First-principles data

[r²SCAN on HSE06 geometries] wurtzite GaN, substitutional Mg impurity at the Ga site neighboring a substitutional Mg impurity at the Ga site, charge -1, spin 1/2, about Cs symmetry, nucleus: Ga with 4 N at 1.93 to 1.95 Å, 1.93 Å from the atom with the most spin, mean of 2 alike: ⁶⁹Ga nuclear quadrupole coupling eQV_zz/h = 5.74 MHz, integrated spin magnetization in the atom's Voronoi volume = -0.007 electrons
[r²SCAN on HSE06 geometries] monoclinic Ga2O3, Ga vacancy defect neighboring a substitutional Sn impurity at the Ga site, charge 0, spin 1, on the Ga site with 4 O at a mean 1.84 Å and the Ga site with 4 O at a mean 1.84 Å, about C2h symmetry, nucleus: Ga with 4 O at 1.83 to 1.88 Å, 3.27 Å from the atom with the most spin, mean of 4 alike: ⁶⁹Ga nuclear quadrupole coupling eQV_zz/h = 14.8 MHz, integrated spin magnetization in the atom's Voronoi volume = -0.001 electrons